{"compound": "cesium tetrabromogallate", "space_group": "Pnma", "method": "r2SCAN+rVV10", "energy separation between the two highest valence bands [eV]": 0.00}
{"compound": "CuAuSe2S2", "space_group": "P21/m", "method": "DFT (r2SCAN)", "energy separation between the two highest valence bands [eV]": 0.10}